First-principles data

compound & symmetry & system & method & remark & result \\
\hline
Cs$_{6}$AuCuO$_{2}$ & P-6m2, #187 & (0001) in-plane biaxial strain of -0.5% & DFT-PBEsol & - & energy relative to the unstrained cell 0.271 meV/atom \\
MgGeHf$_{2}$O$_{6}$ & R3, #146 & - & TPSS & doubtful: it includes the strain energy of another functional's geometry & energy of formation -2.82 eV/atom \\
SnCdTe2 & P-6m2 & - & MACE-MPA-0 (machine-learned potential) & doubtful: it includes the strain energy of another functional's geometry & energy of formation -0.16 eV/atom \\
SrCaCu$_{2}$O$_{4}$ & I4/mmm, #139 & (001) in-plane biaxial strain of +0.5% & PW91 & - & volume 13.0 Å³/atom \\